Calculated properties

antipolar orthorhombic Hf0.5Zr0.5O2 (Pbca) with 6.25 cat.% Gd, 3.12 cat.% Ce and charge-compensating oxygen vacancies (1.56% of O sites), no applied stress, one SQS realization with cell contents Zr15Hf14Gd2CeO63 by r2SCAN+rVV10 → V/N_cation 33.95 Å^3
rutile TiO2 with 2 Al for Ti and 1 O vacancy in 8 formula units, lowest arrangement found, (101) film clamped to the lattice of SnO2, space group P1, the ideal rutile cell's axes, single domain at 0 K and fixed strain by r2SCAN+rVV10 with PBEsol's Born charges and ε∞ (remark: this method missed its lab check; the cell is polar, so this may be a frozen ferroelectric's response; undoped rutile TiO2 comes out much too soft) → relative permittivity normal to the film between −1 and +1 MV/cm 76.1, change in out-of-plane polarization from 0 to 1 MV/cm, for the stiffer sign of the field 5.64 μC cm⁻², electrostatic energy density stored at 1 MV/cm in the dielectrically stiffer direction along the film normal 2.69 J/cm³
five-coordinate site of α-AlF3(01-12), reaction AlBr2* + F* + HBr(g) → AlBr3* + HF(g) at a top Al atom (originally bonded to 5 F), cell area 1.92 nm² by rev-vdW-DF2//r2SCAN+rVV10 (remark: not checked against measurements; a state may be metastable) → reaction energy of the ligand uptake step 1.55 eV
NiGa in Pm-3m, slip by 1/2[11-1] on (112) by RPBE on r2SCAN geometries (remark: not checked against measurements; the energy rises all the way to the end) → unstable stacking fault energy γ_usf with relaxation only normal to the slip plane 567 mJ/m²